Calculated properties

| Crystal | Symmetry | Case | measured | Functional | Remark | Top optical phonon [cm⁻¹] |
|---|---|---|---|---|---|---|
| rhombohedral NaLiTlSb | R3m | - | - | AM05 | doubtful: it relaxed to a cell whose proportions differ from the given one's by over 8%; without LO-TO splitting | 363 |
| kesterite Cu2ZnGeTe4 | - | +1% (110) biaxial strain, out-of-plane dimension fixed | - | PET-OMat-S (machine-learned potential) | without LO-TO splitting | 198 |
| tetragonal BaZnIn3 | I4mm | - | - | DFT (r2SCAN) | without LO-TO splitting | 167 |
| tetragonal CaMg2Au3 | P4/mmm | - | - | HSE12 | without LO-TO splitting | 244 |
| cubic TiMnCoSn | F-43m | -1.5% isotropic strain within the (001) plane | - | DFT (r2SCAN) | without LO-TO splitting | 289 |
| chalcopyrite CuGaSe2 | - | ε_[100] = +0.8%, uniaxial | unstrained CuGaSe2 (chalcopyrite, I-42d): highest zone-centre phonon 273 cm⁻¹ (single crystal, E mode, Raman) | DFT (r2SCAN) | without LO-TO splitting | 244 |
| rhombohedral YSc5AlN7 | R3m | ε = -3% along [1-100], all other strain components zero | - | DFT (r2SCAN) | without LO-TO splitting | 717 |
| rhombohedral Cs3Rb2CuSb2 | R-3m | [0001], [11-20] shear strain component = +3% | - | DFT (PBEsol) | without LO-TO splitting | 235 |